Relaxed structures from a DFT study of these cases:
- an O vacancy with added H and F near the interface of SiO2 on Si0.75Ge0.25(001) strained to Si
- an O vacancy near the interface of SiO2 on Si0.75Ge0.25(001) strained to Si

They can include metastable forms and reference structures, such as a clean host or a free molecule. Learned potentials proposed many of the starting structures, and made any amorphous part.

A periodic cell (FGe20H7O68Si113), relaxed in r2SCAN:
209
Lattice="10.8886 0 0 0 10.8886 0 0.5327 0.1803 30.2467" pbc="T T T"
O 2.818 8.2 0.15
O 8.332 2.711 0.244
Si 4.402 4.118 0.632
Si 1.66 7.105 0.592
Si 3.939 9.322 0.624
Si 1.28 1.285 0.705
Si 9.143 9.103 0.74
Si 7.253 1.568 0.757
Si 9.444 3.782 0.834
Si 7.452 7.38 0.751
Si 2.815 5.419 1.842
Si 5.583 8.206 1.935
Si 2.828 0.044 1.96
Si 5.684 2.772 2.045
Si 8.32 5.527 1.958
Si 0.097 8.206 1.959
Si 8.294 10.851 2.088
Si 0.052 2.615 2.174
Si 4.217 1.406 3.315
Si 1.505 4.076 3.314
Si 4.208 6.778 3.252
Si 1.473 9.557 3.333
Si 7.002 4.152 3.388
Si 9.701 6.807 3.365
Si 6.855 9.553 3.4
Si 9.618 1.279 3.51
Si 2.873 8.176 4.642
Si 2.88 2.762 4.701
Ge 5.538 5.448 4.734
Si 8.3 8.187 4.701
Si 8.315 2.758 4.769
Ge 0.14 5.414 4.75
Ge 0.13 10.822 4.832
Ge 5.51 10.913 4.779
Ge 1.525 1.397 6.142
Si 4.196 4.079 6.146
Ge 1.535 6.839 6.114
Ge 6.949 6.84 6.136
Si 4.158 9.502 6.13
Ge 6.934 1.412 6.163
Si 9.666 4.06 6.17
Si 9.616 9.476 6.179
Si 11.019 2.726 7.547
Si 5.553 2.756 7.539
Si 8.308 5.43 7.513
Si 2.869 5.451 7.518
Si 5.548 8.195 7.517
Si 11.008 8.155 7.523
Si 2.849 10.873 7.524
Si 8.297 10.886 7.528
Si 4.193 1.377 8.863
Si 9.642 1.364 8.901
Si 1.52 4.076 8.875
Si 6.954 4.081 8.89
Si 4.199 6.831 8.89
Si 9.656 6.791 8.874
Si 1.481 9.515 8.881
Si 6.926 9.535 8.88
Si 2.887 2.746 10.25
Si 8.301 8.165 10.212
Si 8.304 2.735 10.278
Ge 5.562 5.438 10.265
Ge 11.013 5.404 10.26
Si 2.856 8.201 10.267
Ge 5.539 10.906 10.259
Ge 10.995 10.859 10.287
Si 9.602 9.472 11.647
Ge 1.534 1.386 11.655
Ge 6.902 1.407 11.703
Si 4.226 4.062 11.679
Si 9.664 4.052 11.68
Ge 1.515 6.798 11.667
Ge 6.954 6.836 11.665
Si 4.18 9.566 11.672
Si 11.041 2.713 13.045
Si 2.921 5.43 13.049
Si 8.31 5.417 13.026
Si 10.945 8.107 13.014
Si 5.563 8.237 13.008
Si 8.232 10.818 12.998
Si 2.874 10.927 13.092
Si 5.541 2.776 13.156
Si 9.622 1.276 14.266
Si 1.462 9.464 14.278
Si 1.576 4.054 14.39
Si 9.597 6.762 14.43
Si 4.288 6.852 14.37
Si 7 4.121 14.478
Si 6.891 9.522 14.455
Si 4.189 1.415 14.559
Si 10.93 10.74 15.597
Si 8.378 2.64 15.708
Ge 11.038 5.367 15.732
Si 2.862 8.181 15.656
Ge 5.819 5.734 15.824
Si 8.298 8.195 15.808
Si 3.018 2.972 15.938
Ge 5.587 10.925 15.928
O 1.083 0.904 16.308
H 10.991 8.157 16.443
Si 1.159 7.164 16.846
Si 10.074 3.619 16.986
Si 4.338 4.502 17.054
Si 3.966 9.606 17.108
Si 9.473 9.704 17.122
Si 7.341 1.134 17.181
O 2.314 2.656 17.446
Si 0.814 2.017 17.457
Ge 6.958 7.165 17.514
O 8.405 10.863 17.618
F 3.292 5.493 17.778
H 3.012 10.511 17.807
O 5.167 3.787 18.244
H 9.662 4.042 18.334
O 1.07 7.225 18.487
O 9.941 8.992 18.539
O 6.968 1.93 18.559
Si 5.346 8.548 18.622
O 0.331 1.21 18.775
Si 6.422 3.335 19.14
O 7.599 4.454 19.197
O 9.586 6.427 19.272
Si 10.613 7.694 19.265
Si 8.01 6.021 19.418
O 5.936 9.852 19.456
O 4.771 7.524 19.778
Si 10.93 1.245 20.363
O 5.858 3.121 20.622
O 9.34 1.189 20.722
O 11.049 8.142 20.754
O 0.677 2.62 20.891
O 4.653 0.805 21.008
O 7.703 6.343 20.992
Si 5.642 10.419 20.951
O 0.712 10.793 20.997
O 3.265 2.997 21.231
Si 4.555 7.684 21.382
Si 4.717 2.358 21.469
O 1.583 4.987 21.626
O 7.043 10.9 21.568
O 3.025 7.294 21.725
Si 10.945 9.47 21.673
Si 1.786 3.369 21.786
O 4.928 9.216 21.779
Si 8.593 0.281 21.852
O 9.365 9.748 21.922
O 5.494 6.69 22.234
Si 6.99 6.124 22.434
Si 2.315 6.096 22.548
O 6.975 4.563 22.887
O 5.199 2.537 23.007
O 0.8 9.211 23.076
O 8.712 1.028 23.272
O 1.531 2.838 23.288
O 3.457 5.268 23.345
O 7.684 6.981 23.62
O 1.323 6.71 23.658
Si 6.187 3.513 23.849
H 1.971 3.256 24.036
Si 0.656 8.071 24.21
O 10.003 7.76 24.481
Si 8.076 1.229 24.735
O 7.18 2.578 24.714
O 5.318 4.383 24.903
Si 3.9 5.142 24.883
Si 8.573 7.23 24.947
O 7.188 10.806 25.135
O 2.727 4.224 25.538
O 4.022 6.595 25.565
O 1.338 8.576 25.567
O 9.31 1.447 25.756
O 8.721 5.822 25.752
O 7.955 8.376 25.921
O 5.436 8.84 25.941
Si 6.88 9.569 26.147
H 2.798 10.591 26.052
O 0.749 2.7 26.388
Si 4.539 7.679 26.654
Si 2.136 9.441 26.675
Si 2.024 3.58 26.841
Si 10.148 2.246 26.876
O 9.351 3.621 27.223
Si 8.965 5.2 27.227
O 3.259 8.43 27.305
O 3.111 2.633 27.564
O 6.921 10.204 27.643
O 5.282 4.17 27.652
O 1.623 4.798 27.815
O 5.402 6.85 27.757
O 1.099 9.983 27.795
O 10.177 6.045 27.927
O 5.364 1.464 27.968
O 10.343 1.204 28.108
O 7.599 5.373 28.065
Si 4.56 2.837 28.246
Si 6.015 5.461 28.33
Si 6.15 0.251 28.715
Si 0.576 5.55 28.785
Si 11.014 10.783 28.807
O 9.906 9.755 29.406
O 1.379 6.755 29.503
O 5.102 10.21 29.531
H 7.702 7.334 29.561
O 7.221 0.953 29.694
O 4.407 3.133 29.834
O 10.918 4.474 29.85
O 5.756 5.381 29.935
H 2.332 2.401 29.952
O 0.937 0.353 30.123

A periodic cell (FGe20H7O68Si113, charge +2), relaxed in r2SCAN:
209
Lattice="10.8886 0 0 0 10.8886 0 0.5327 0.1803 30.2467" pbc="T T T"
O 2.824 8.203 0.156
O 8.347 2.71 0.252
Si 4.412 4.12 0.605
Si 1.663 7.108 0.565
Si 3.948 9.327 0.602
Si 1.283 1.273 0.674
Si 7.262 1.569 0.734
Si 7.455 7.372 0.725
Si 9.143 9.104 0.707
Si 9.466 3.784 0.812
Si 2.826 5.422 1.838
Si 8.329 5.528 1.949
Si 5.594 8.204 1.925
Si 2.835 0.047 1.953
Si 5.689 2.774 2.039
Si 0.097 8.213 1.951
Si 8.307 10.849 2.082
Si 0.077 2.615 2.162
Si 4.215 6.783 3.232
Si 4.226 1.406 3.297
Si 1.518 4.079 3.299
Si 9.709 6.81 3.35
Si 1.481 9.559 3.31
Si 7.011 4.154 3.365
Si 6.865 9.552 3.383
Si 9.63 1.288 3.483
Si 2.881 8.178 4.648
Si 2.889 2.761 4.704
Ge 0.152 5.418 4.746
Ge 5.551 5.458 4.73
Si 8.309 8.189 4.705
Ge 5.52 0.028 4.773
Si 8.322 2.764 4.77
Ge 0.138 10.825 4.828
Ge 1.531 1.395 6.13
Ge 6.943 1.411 6.15
Si 4.215 4.08 6.126
Ge 1.546 6.835 6.108
Ge 6.957 6.84 6.13
Si 4.17 9.507 6.118
Si 9.679 4.066 6.156
Si 9.627 9.482 6.167
Si 5.565 2.761 7.548
Si 2.89 5.448 7.526
Si 8.32 5.431 7.523
Si 0.133 8.159 7.53
Si 5.554 8.199 7.526
Si 2.861 10.876 7.533
Si 8.306 10.893 7.536
Si 0.139 2.73 7.555
Si 4.205 1.381 8.861
Si 9.649 1.372 8.9
Si 1.545 4.069 8.867
Si 6.968 4.082 8.891
Si 4.218 6.827 8.891
Si 9.669 6.795 8.869
Si 1.495 9.517 8.879
Si 6.934 9.541 8.874
Si 8.308 8.172 10.218
Si 2.901 2.741 10.277
Si 8.313 2.74 10.305
Ge 5.586 5.441 10.294
Ge 11.041 5.409 10.261
Si 2.865 8.193 10.28
Ge 5.547 10.91 10.28
Ge 11.006 10.867 10.298
Si 9.609 9.479 11.642
Ge 1.55 1.37 11.668
Ge 6.902 1.416 11.717
Si 4.24 4.064 11.692
Si 9.706 4.056 11.672
Ge 1.528 6.796 11.677
Ge 6.987 6.844 11.678
Si 4.191 9.547 11.672
Si 8.384 5.445 13.035
Si 10.948 8.115 13.023
Si 5.57 8.223 13.035
Si 8.238 10.817 13.01
Si 11.065 2.715 13.071
Si 2.927 5.431 13.075
Si 2.877 10.891 13.116
Si 5.546 2.785 13.192
Si 9.63 1.281 14.262
Si 1.444 9.442 14.315
Si 1.568 4.083 14.421
Si 7.055 4.17 14.436
Si 4.27 6.859 14.401
Si 9.636 6.808 14.485
Si 6.89 9.526 14.46
Si 4.152 1.396 14.553
Si 10.92 10.749 15.617
Si 8.387 2.66 15.69
Si 2.828 8.171 15.708
Ge 11.061 5.417 15.811
Ge 5.824 5.741 15.828
Si 8.266 8.195 15.844
Ge 5.582 10.931 15.926
Si 2.988 2.962 15.97
O 1.066 0.928 16.307
H 5.843 2.823 16.387
Si 4.896 3.898 16.831
Si 10.06 3.631 16.99
Si 1.712 6.665 17.105
Si 3.975 9.614 17.112
Si 9.417 9.753 17.126
Si 7.307 1.195 17.178
Si 0.789 2.025 17.478
O 2.279 2.692 17.46
Ge 6.942 7.138 17.555
O 8.375 10.918 17.614
F 2.844 5.679 17.672
H 3.026 10.532 17.802
H 9.615 4.037 18.33
O 5.132 3.954 18.447
O 1.046 7.342 18.408
O 9.919 9.011 18.494
O 6.925 1.986 18.551
Si 5.338 8.559 18.649
O 11.193 1.198 18.773
Si 6.422 3.366 19.242
O 9.603 6.444 19.236
Si 10.601 7.731 19.229
O 7.637 4.448 19.276
Si 8.04 6.016 19.462
O 5.922 9.864 19.47
O 4.735 7.534 19.776
Si 10.939 1.253 20.374
O 9.352 1.202 20.739
O 5.916 3.069 20.72
O 11.051 8.175 20.708
O 0.709 2.632 20.855
O 7.756 6.372 21.024
Si 5.651 10.412 20.986
O 0.731 10.805 21.001
O 4.655 0.788 21.074
O 3.294 2.995 21.26
Si 4.555 7.671 21.393
Si 4.729 2.34 21.539
O 1.602 4.988 21.616
O 7.064 10.889 21.571
O 3.025 7.296 21.742
Si 10.963 9.479 21.67
Si 1.803 3.37 21.782
O 4.96 9.189 21.801
Si 8.608 0.287 21.867
O 9.387 9.759 21.932
O 5.501 6.649 22.199
Si 7.002 6.121 22.448
Si 2.322 6.088 22.558
O 6.998 4.56 22.899
O 5.195 2.538 23.079
O 0.826 9.186 23.059
O 8.714 1.039 23.285
O 1.512 2.837 23.276
O 3.47 5.262 23.349
O 7.655 6.995 23.641
O 1.327 6.689 23.672
Si 6.207 3.525 23.88
H 1.98 3.222 24.024
Si 0.659 8.059 24.203
O 10 7.76 24.457
Si 8.081 1.236 24.747
O 7.202 2.595 24.749
O 5.351 4.422 24.924
Si 3.915 5.147 24.885
Si 8.576 7.238 24.946
O 7.187 10.814 25.14
O 2.757 4.207 25.538
O 4.009 6.602 25.571
O 1.324 8.57 25.57
O 9.315 1.433 25.777
O 8.73 5.829 25.75
O 7.971 8.382 25.932
O 5.445 8.841 25.938
H 2.787 10.597 26.023
Si 6.889 9.569 26.139
O 0.753 2.7 26.381
Si 4.538 7.689 26.646
Si 2.136 9.445 26.655
Si 2.03 3.578 26.827
Si 10.155 2.252 26.874
O 9.363 3.627 27.233
Si 8.965 5.203 27.219
O 3.264 8.449 27.302
O 3.1 2.63 27.582
O 6.929 10.199 27.644
O 5.272 4.175 27.656
O 1.626 4.804 27.796
O 5.396 6.86 27.761
O 1.114 9.992 27.795
O 10.166 6.052 27.941
O 5.371 1.472 27.966
O 10.36 1.226 28.128
O 7.598 5.372 28.063
Si 4.556 2.838 28.236
Si 6.015 5.469 28.312
Si 6.157 0.255 28.693
Si 0.582 5.553 28.76
Si 11.02 10.788 28.79
O 9.904 9.756 29.387
O 1.386 6.758 29.491
H 7.699 7.319 29.54
O 5.109 10.223 29.529
O 7.226 0.952 29.689
O 4.408 3.126 29.836
H 2.331 2.377 29.911
O 10.946 4.482 29.851
O 5.763 5.387 29.93
O 0.923 0.329 30.142

A periodic cell (FGe20H7O68Si113), relaxed in r2SCAN:
209
Lattice="10.8886 0 0 0 10.8886 0 0.5327 0.1803 30.2467" pbc="T T T"
O 8.332 2.709 0.246
O 2.819 8.198 0.156
Si 4.409 4.111 0.633
Si 1.665 7.099 0.597
Si 3.938 9.322 0.634
Si 1.288 1.281 0.71
Si 9.149 9.105 0.745
Si 7.255 1.565 0.762
Si 9.448 3.779 0.833
Si 7.456 7.382 0.757
Si 2.82 5.415 1.846
Si 5.585 8.207 1.943
Si 2.829 0.043 1.974
Si 8.325 5.526 1.961
Si 0.101 8.203 1.964
Si 5.686 2.768 2.053
Si 8.297 10.851 2.095
Si 0.05 2.609 2.177
Si 4.218 1.407 3.327
Si 1.504 4.074 3.318
Si 4.207 6.779 3.26
Si 1.471 9.557 3.343
Si 7.002 4.155 3.394
Si 9.701 6.808 3.372
Si 6.855 9.555 3.409
Si 9.615 1.281 3.52
Si 2.879 2.765 4.712
Ge 5.537 5.45 4.743
Si 2.871 8.177 4.653
Si 8.3 8.19 4.71
Si 8.312 2.761 4.779
Ge 0.14 5.415 4.757
Ge 0.127 10.824 4.841
Ge 5.511 10.916 4.791
Ge 1.531 6.843 6.127
Ge 6.946 6.845 6.146
Si 4.154 9.507 6.141
Ge 1.521 1.401 6.152
Ge 6.931 1.417 6.178
Si 4.192 4.085 6.158
Si 9.662 4.066 6.179
Si 9.612 9.481 6.19
Si 8.303 5.436 7.525
Si 2.864 5.456 7.534
Si 5.543 8.201 7.527
Si 11.004 8.161 7.537
Si 2.846 10.882 7.536
Si 8.295 10.89 7.543
Si 11.014 2.732 7.557
Si 5.549 2.765 7.556
Si 4.186 1.389 8.881
Si 9.637 1.375 8.915
Si 1.511 4.08 8.89
Si 6.95 4.091 8.909
Si 4.196 6.84 8.903
Si 9.647 6.8 8.887
Si 1.477 9.526 8.894
Si 6.916 9.544 8.892
Si 8.286 8.171 10.225
Si 8.298 2.742 10.299
Si 2.879 2.756 10.272
Ge 5.556 5.448 10.286
Ge 10.999 5.408 10.272
Si 2.854 8.213 10.28
Ge 5.534 10.919 10.275
Ge 10.996 10.877 10.302
Si 9.586 9.492 11.643
Ge 1.535 1.395 11.688
Ge 6.888 1.422 11.727
Si 4.218 4.075 11.705
Si 9.657 4.058 11.704
Ge 1.511 6.801 11.667
Ge 6.945 6.844 11.693
Si 4.178 9.579 11.689
Si 10.932 8.121 12.986
Si 5.553 8.255 13.033
Si 8.226 10.833 13.014
Si 11.046 2.735 13.076
Si 8.283 5.404 13.055
Si 2.911 5.45 13.071
Si 2.89 10.943 13.127
Si 5.525 2.789 13.189
Si 9.6 1.312 14.281
Si 1.435 9.477 14.255
Si 1.567 4.094 14.432
Si 9.578 6.796 14.399
Si 4.237 6.91 14.397
Si 6.954 4.142 14.535
Si 6.874 9.553 14.477
Si 4.183 1.445 14.623
Si 10.931 10.76 15.553
Ge 10.981 5.438 15.719
Si 2.775 8.226 15.681
Si 8.336 2.635 15.756
Si 8.268 8.167 15.777
Ge 5.725 5.769 15.873
Si 3.014 3.02 16.021
Ge 5.598 10.953 15.997
O 1.083 0.882 16.325
Si 10.071 3.636 16.949
Si 1.659 6.641 16.969
Si 9.519 9.637 17.02
H 2.694 5.6 17.114
Si 3.971 9.597 17.13
Si 4.533 4.324 17.2
Si 7.421 1.072 17.281
Si 0.778 2.013 17.446
O 2.273 2.659 17.492
Ge 6.984 7.131 17.52
O 8.465 10.749 17.592
O 5.74 3.357 17.733
H 3.058 10.495 17.892
H 9.719 4.045 18.317
O 10.125 8.878 18.34
O 1.177 7.096 18.465
F 3.989 4.877 18.609
Si 5.386 8.53 18.615
O 11.136 1.233 18.761
O 7.295 1.756 18.776
Si 6.63 3.203 19.075
O 9.645 6.394 19.238
Si 10.715 7.618 19.173
O 7.708 4.404 19.254
Si 8.072 5.988 19.41
O 6.003 9.824 19.446
O 4.782 7.526 19.769
Si 10.901 1.256 20.357
O 5.723 3.188 20.393
O 11.121 8.139 20.647
O 9.329 1.192 20.767
O 4.685 0.815 20.893
O 0.646 2.634 20.877
Si 5.661 10.419 20.921
O 7.745 6.372 20.965
O 0.705 10.796 20.954
O 3.225 2.959 21.204
Si 4.705 2.372 21.341
Si 4.568 7.693 21.37
O 1.587 4.991 21.612
Si 10.954 9.444 21.586
O 7.036 10.895 21.602
O 3.044 7.288 21.72
Si 8.602 0.219 21.849
Si 1.765 3.369 21.77
O 4.91 9.237 21.75
O 9.358 9.676 21.792
O 5.53 6.722 22.224
Si 7.025 6.145 22.403
Si 2.329 6.091 22.538
O 7.001 4.574 22.823
O 5.263 2.547 22.853
O 0.777 9.188 23.004
O 8.787 0.866 23.31
O 1.503 2.85 23.275
O 3.468 5.254 23.328
O 1.338 6.712 23.647
O 7.726 6.976 23.603
Si 6.218 3.494 23.755
H 1.954 3.258 24.021
Si 0.669 8.084 24.175
O 10.028 7.768 24.505
O 7.219 2.543 24.59
Si 8.094 1.188 24.723
O 5.333 4.313 24.839
Si 3.929 5.103 24.859
Si 8.592 7.231 24.945
O 7.165 10.808 25.164
O 2.751 4.202 25.528
O 1.382 8.64 25.495
O 4.078 6.548 25.553
O 9.299 1.449 25.768
O 8.734 5.823 25.751
O 7.954 8.371 25.912
O 5.433 8.825 25.95
H 2.858 10.602 26.116
Si 6.874 9.556 26.16
O 0.757 2.694 26.378
Si 4.545 7.649 26.648
Si 2.156 9.438 26.667
Si 2.034 3.573 26.833
Si 10.156 2.243 26.874
O 9.367 3.622 27.225
Si 8.976 5.2 27.227
O 3.243 8.377 27.281
O 3.116 2.628 27.569
O 5.292 4.163 27.643
O 6.918 10.179 27.662
O 1.626 4.794 27.801
O 5.406 6.841 27.767
O 1.094 9.955 27.778
O 10.185 6.046 27.931
O 5.374 1.456 27.964
O 10.361 1.198 28.103
O 7.608 5.368 28.062
Si 4.57 2.83 28.243
Si 6.025 5.451 28.33
Si 6.151 0.243 28.722
Si 0.585 5.542 28.783
Si 11.031 10.774 28.798
O 9.918 9.759 29.413
O 1.39 6.742 29.507
O 5.094 10.216 29.541
H 7.702 7.333 29.569
O 7.221 0.947 29.7
O 4.422 3.126 29.831
O 10.924 4.464 29.847
O 5.769 5.368 29.936
H 2.346 2.416 29.977
O 0.975 0.346 30.101

A periodic cell (FGe20H7O68Si113), relaxed in r2SCAN:
209
Lattice="10.8886 0 0 0 10.8886 0 0.5327 0.1803 30.2467" pbc="T T T"
O 8.335 2.712 0.246
O 2.823 8.199 0.15
Si 4.415 4.119 0.635
Si 1.665 7.104 0.595
Si 3.943 9.322 0.627
Si 1.289 1.284 0.71
Si 9.151 9.107 0.742
Si 7.257 1.569 0.761
Si 9.451 3.781 0.834
Si 7.461 7.381 0.754
Si 2.822 5.418 1.843
Si 5.588 8.205 1.938
Si 2.832 0.041 1.968
Si 8.329 5.527 1.961
Si 0.103 8.206 1.963
Si 5.69 2.772 2.052
Si 8.298 10.852 2.092
Si 0.054 2.61 2.178
Si 4.221 1.405 3.321
Si 1.51 4.074 3.315
Si 4.212 6.777 3.256
Si 1.477 9.555 3.341
Si 7.01 4.153 3.392
Si 9.707 6.808 3.371
Si 6.858 9.553 3.404
Si 9.62 1.278 3.518
Si 2.883 2.761 4.707
Ge 5.543 5.446 4.739
Si 2.877 8.171 4.651
Si 8.303 8.188 4.706
Si 8.317 2.757 4.776
Ge 0.145 5.412 4.755
Ge 0.13 10.82 4.84
Ge 5.512 10.912 4.784
Ge 1.526 1.396 6.147
Ge 1.54 6.833 6.126
Ge 6.951 6.84 6.142
Si 4.16 9.5 6.137
Ge 6.933 1.411 6.17
Si 4.202 4.077 6.151
Si 9.669 4.06 6.175
Si 9.614 9.476 6.189
Si 2.878 5.443 7.53
Si 8.309 5.429 7.518
Si 5.549 8.194 7.523
Si 11.008 8.151 7.531
Si 2.848 10.871 7.529
Si 8.293 10.887 7.539
Si 11.02 2.725 7.553
Si 5.552 2.753 7.551
Si 4.19 1.371 8.874
Si 9.639 1.369 8.909
Si 1.531 4.061 8.884
Si 6.954 4.083 8.896
Si 4.203 6.832 8.901
Si 9.658 6.785 8.883
Si 1.478 9.516 8.888
Si 6.92 9.536 8.89
Si 8.301 8.166 10.214
Si 2.879 2.72 10.274
Si 8.306 2.745 10.289
Ge 5.567 5.438 10.278
Ge 11.03 5.399 10.26
Si 2.852 8.201 10.274
Ge 5.524 10.897 10.278
Ge 10.987 10.859 10.294
Ge 1.522 1.354 11.693
Ge 6.896 1.409 11.697
Si 4.215 4.061 11.679
Si 9.692 4.053 11.685
Ge 1.514 6.801 11.678
Ge 6.962 6.844 11.674
Si 9.598 9.471 11.653
Si 4.155 9.56 11.7
Si 8.37 5.457 13.016
Si 10.947 8.116 13.028
Si 5.545 8.226 13.015
Si 8.221 10.818 12.993
Si 11.039 2.699 13.076
Si 5.53 2.773 13.141
Si 2.914 5.428 13.056
Si 2.824 10.873 13.161
Si 9.621 1.236 14.284
Si 1.556 4.077 14.411
Si 7.055 4.126 14.379
Si 4.286 6.834 14.388
Si 1.426 9.378 14.412
Si 6.864 9.534 14.438
Si 4.141 1.424 14.539
Si 9.616 6.821 14.482
Si 8.368 2.667 15.646
Ge 5.919 5.703 15.734
Si 10.893 10.713 15.693
Ge 11.036 5.405 15.784
Si 2.831 8.048 15.782
Si 8.269 8.254 15.828
Si 3.022 2.993 15.943
Ge 5.516 10.924 15.877
O 1.066 0.909 16.323
Si 10.041 3.622 16.97
Si 4.383 4.561 16.953
Si 7.18 1.27 17.076
Si 3.936 9.601 17.108
H 3.478 5.701 17.207
Si 1.472 6.732 17.217
Si 9.293 9.845 17.194
O 2.305 2.679 17.44
Si 0.803 2.042 17.453
Ge 6.919 7.171 17.483
O 8.259 0.162 17.57
H 2.973 10.505 17.794
O 0.569 7.881 17.941
H 9.595 4.021 18.316
O 6.711 2.089 18.403
O 5.005 4.094 18.39
F 1.872 5.875 18.521
Si 5.327 8.565 18.617
O 9.474 9.184 18.7
O 11.204 1.248 18.779
Si 6.292 3.469 19.126
Si 10.38 7.911 19.145
O 7.551 4.499 19.186
O 9.553 6.506 19.201
Si 7.982 6.062 19.392
O 5.946 9.847 19.458
O 4.739 7.536 19.765
Si 10.911 1.279 20.365
O 5.825 3.148 20.622
O 11.072 8.23 20.572
O 9.321 1.192 20.718
O 0.638 2.657 20.903
O 4.667 0.809 21.006
O 7.723 6.373 20.979
Si 5.646 10.417 20.952
O 0.718 10.842 21.001
O 3.238 2.967 21.252
Si 4.549 7.686 21.375
Si 4.705 2.36 21.473
O 1.586 4.988 21.647
Si 10.964 9.48 21.604
O 7.048 10.881 21.583
O 3.025 7.289 21.736
Si 8.601 0.261 21.845
Si 1.766 3.37 21.802
O 4.919 9.217 21.775
O 9.384 9.733 21.887
O 5.505 6.695 22.212
Si 7.003 6.137 22.418
Si 2.33 6.087 22.566
O 6.984 4.574 22.867
O 5.205 2.543 23.005
O 0.826 9.15 22.983
O 8.739 0.986 23.276
O 1.502 2.84 23.303
O 3.48 5.259 23.349
O 7.695 6.989 23.61
O 1.344 6.694 23.688
Si 6.206 3.519 23.833
H 1.966 3.238 24.047
Si 0.67 8.076 24.178
O 10.016 7.78 24.465
Si 8.091 1.224 24.728
O 7.211 2.581 24.679
O 5.348 4.383 24.902
Si 3.923 5.133 24.887
Si 8.588 7.244 24.935
O 7.186 10.817 25.142
O 2.755 4.212 25.544
O 1.354 8.644 25.509
O 4.039 6.589 25.564
O 8.744 5.838 25.743
O 9.319 1.448 25.755
O 7.963 8.386 25.909
O 5.441 8.841 25.947
Si 6.884 9.573 26.149
H 2.826 10.623 26.08
O 0.758 2.703 26.388
Si 4.539 7.68 26.653
Si 2.142 9.463 26.658
Si 2.033 3.582 26.845
Si 10.154 2.253 26.873
O 9.357 3.63 27.213
Si 8.971 5.21 27.219
O 3.245 8.427 27.283
O 3.111 2.633 27.582
O 6.926 10.202 27.648
O 5.28 4.174 27.652
O 1.626 4.806 27.808
O 5.393 6.856 27.767
O 1.089 9.983 27.775
O 10.178 6.049 27.933
O 5.371 1.466 27.968
O 7.597 5.382 28.044
O 10.347 1.213 28.109
Si 4.566 2.838 28.251
Si 6.017 5.466 28.328
Si 6.155 0.252 28.717
Si 0.58 5.55 28.786
Si 11.021 10.789 28.799
O 9.915 9.764 29.41
O 1.383 6.752 29.508
O 5.104 10.213 29.534
H 7.711 7.33 29.565
O 7.224 0.953 29.698
O 4.424 3.13 29.84
O 10.925 4.468 29.848
O 5.771 5.379 29.935
H 2.349 2.415 29.976
O 0.962 0.356 30.105
